Computed values

We ran scalar-relativistic PBE0 on the Co–Sn pair (neutral atoms, isolated) (lowest electronic state found, classical scattering by the repulsive part of the potential, by centre-of-mass energy) (remark: not checked against measurements) and found that its momentum-transfer cross section (at 100 eV) is 4.38 Å², its momentum-transfer cross section (at 300 eV) is 2.75 Å², its momentum-transfer cross section (at 1000 eV) is 1.47 Å² and its momentum-transfer cross section (at 3000 eV) is 0.788 Å².
We ran ωB97M-V//ωB97X-D3(BJ) on the electron-induced heterolytic cleavage RhCl(CO)2 → Rh(CO)2⁺ + Cl⁻ in the gas phase (remark: not checked against measurements; a ground state's spin is unsure) and found that its thermochemical threshold energy at 0 K is 7.75 eV.
We ran r2SCAN+rVV10 on wurtzite Al0.83Sc0.17N with 8.33% La on the cation sublattice (stress-free, one quasi-random Al36Sc8La4N48 cell) and found that its density is 3.788 g/cm³, its effective polar phonon frequency (perpendicular to c) is 566 cm-1 and its effective polar phonon frequency (along c) is 475 cm-1.
When layered hexagonal (held flat) GaN with Be on 8.33% of the cation sites and O on 8.33% of the anion sites (stress-free, one quasi-random Ga44Be4N44O4 cell) is calculated with PBEsol (remark: not checked against measurements), the energy relative to the wurtzite phase is 416.5 meV per formula unit.
When a periodic stack of TiO2 and ZrO2 (110) layers sharing one rutile lattice (3 and 1 cation planes in turn, stress-free, space group P1, the ideal rutile cell's axes a ≤ b, single domain at 0 K and fixed strain) is calculated with LDA (remark: the same calculation in r2SCAN+rVV10 missed its lab check; the rutile cell can't hold a distortion that may lower it; functionals give different space groups; the cell is polar, so this may be a frozen ferroelectric's response; undoped rutile TiO2 comes out much too soft), the permittivity between fields of ±1 MV/cm (normal to the layers) is 113, the polarization induced by 1 MV/cm (normal to the layers, in the stiffer sense) is 9.84 μC/cm², the energy density stored at 1 MV/cm (normal to the layers, in the stiffer sense) is 4.71 J/cm³, the polarization induced by 1 MV/cm (normal to the layers, in the softer sense) is 10.01 μC/cm² and the energy density stored at 1 MV/cm (normal to the layers, in the softer sense) is 4.78 J/cm³.
When wurtzite GaN with 4.17% Yb on the cation sublattice (stress-free, one quasi-random Ga46Yb2N48 cell, single domain) is calculated with r2SCAN+rVV10 (remark: this method missed its lab check), the piezoelectric constant d33 is 3.3 pm/V, the piezoelectric constant d31 is -1.7 pm/V, the piezoelectric constant d15 is -3.5 pm/V and the piezoelectric constant d33,f of a clamped film (along c) is 2.39 pm/V.
When an O atom (of a hydroxyl; neighbours Zn at 2.02 Å (which has 4 O), Zn at 2.13 Å (5 O), In at 2.24 Å (6 O); H at 0.982 Å; 0.98 Å from the defect) at interstitial H (charge +1; as a hydroxyl; nearest metals Zn at 2.3 Å, In at 2.6 Å, In at 2.6 Å, Zn at 2.6 Å and In at 2.9 Å) in amorphous In-Zn oxide (In:Zn = 2:1) is calculated with HSE06 ΔSCF on r2SCAN geometries (remark: a learned potential made the glass; without the cell's charged background, about 0.2 eV higher per unit of positive charge), the core-level O 1s binding-energy shift (relative to its element's mean in the defect-free film) is 1.66 eV.
We ran detailed balance with unit sticking on RPBE//rev-vdW-DF2 on CH3Br adsorbed on Si-terminated TiSi(210) (axes b < c < a) (remark: the same calculation in rev-vdW-DF2 missed its lab check on binding energies) and found that its log10 of the desorption rate constant in s⁻¹ (200 °C) is 13.5, its log10 of the desorption rate constant in s⁻¹ (300 °C) is 13.7 and its log10 of the desorption rate constant in s⁻¹ (400 °C) is 13.8.
When the reaction H2* → 2 H* on Mo(110) precovered with 7.1 F per nm² (1.12 nm² cell) is calculated with harmonic transition-state theory on rev-vdW-DF2 (remark: this method missed its lab check on clean surfaces' barriers; the layer rearranges into a higher form than its reference, and a lower one may exist; the saddle has no imaginary mode on a rigid slab; the saddle is mainly another motion than the bond's breaking), the log10 of the forward rate constant in s⁻¹ (200 °C) is 12.0, the log10 of the forward rate constant in s⁻¹ (300 °C) is 12.2 and the log10 of the forward rate constant in s⁻¹ (400 °C) is 12.3.
We ran r2SCAN+rVV10 on a surface Hf atom (bonded to 6 O, and to O of the adsorbate; 1.8 Å below the adsorbate-free surface's top heavy atom; one of 2 alike) beside reacted MeSO3H (split into CH3O3S (on Hf) and H (on O)) on hydroxylated monoclinic HfO2(-111), with 2.3 terminal OH and 2.3 bridging OH per nm² (coverage 0.76 per nm²) (remark: other products may be lower) and found that its shortest bond length Hf-O is 2.06 Å, its longest bond length Hf-O is 2.28 Å and its bond length Hf-O (to the adsorbate) is 2.22 Å.
When the gas-phase reaction PCl2(hmds) → PCl2 + hmds (hmds: bis(trimethylsilyl)amido) is calculated with PBE0-D3(BJ), the P-N distance to the leaving ligand in the reactant is 1.660 Å, the total Wiberg-Mayer bond order to the leaving ligand is 1.05, the relaxed force constant of the bond that breaks is 431 N/m, the Bader charge on the leaving ligand in the reactant is -0.63 e and the electronic dissociation energy to unrelaxed fragments is 382 kJ/mol.
When Pt diffusing by the vacancy mechanism in molybdenum disilicide (MoSi2) [I4/mmm, No. 139] (on Si's site, paired with a vacancy of Si) is calculated with r²SCAN, the Bader charge of Pt (at the transition state) is -1.33 e, the magnetic moment of Pt (at the transition state) is 0.0 μB, the relaxation volume (at the transition state) is 5.6 Å³, the shortest Pt-Si distance (at the transition state) is 2.41 Å and the shortest Pt-Mo distance (at the transition state) is 2.66 Å.
When interstitial F in amorphous In-Ga-Zn-O with an In:Ga:Zn atomic ratio of 1:4:1 (mean over 3 sites with 1 Ga + 1 Zn around the defect's anion, Fermi level at the conduction band minimum, against ½F2) is calculated with HSE06 (remark: a learned potential made the glass; not checked against measurements), the formation energy (charge -1) is -3.41 eV.
We ran RPBE//r2SCAN+rVV10 on the removal of one surface atom as GaF3(g) on initially bare GaAs(110) surface at HF coverage of 2.2 nm⁻² (1.35 nm² cell) (remark: not checked against measurements; an upper bound) and found that its removal energy (at the easiest site found, with any ligands taken from the surface) is 2.20 eV.
We ran r²SCAN on B1-phase GaN with Ca occupying 8.33% and Ge occupying 8.33% of cation sites (stress-free, one quasi-random Ga40Ca4Ge4N48 cell) (remark: the same calculation in r2SCAN+rVV10 missed its lab check) and found that its energy relative to the wurtzite phase is 756.7 meV per formula unit.
When the reaction O-H* + Hf(NMe2)4 → O-Hf(NMe2)3* + HNMe2 (Hf(NMe2)4 = tetrakis(dimethylamido)hafnium) at a full inhibitor layer of 2,2,6,6-tetramethyl-3,5-heptanedione (enol) (bound by Hthd + OH* → C11H19O2* + H2O; 1.4 per nm²) on a-SiO2 slab with 4.1 surface OH per nm² (1.45 nm² cell) is calculated with ωB97M-V//r2SCAN+rVV10 (remark: not checked against measurements; one patch of a glass that a learned potential made; the reference layer relaxed to a lower form; the slab has a lower form), the reaction energy (from the separated reactants to the adsorbed products) is -0.97 eV and the reaction energy (from the separated reactants to the separated products) is -0.92 eV.